{"compound": "diffusion of the interstitial H along the (103)[010] symmetric tilt grain boundary in C11b MoSi2", "method": "RPBE", "remark": "not checked against measurements", "energy of the defect at the boundary minus that of the same defect in bulk MoSi2 [eV]": 0.04}
{"compound": "diffusion of the Si vacancy along the coincidence interface of tetragonal MoSi2(110) with N-terminated wurtzite AlN(000-1)", "system": "surface cell ratio 4:9, misorientation 0.1°, ε1 = -2.8% and ε2 = -3.1% in AlN", "method": "RPBE", "remark": "the same calculation in r2SCAN missed its lab check; an idealized interface", "energy of the defect at the boundary minus that of the same defect in bulk MoSi2 [eV]": -0.87}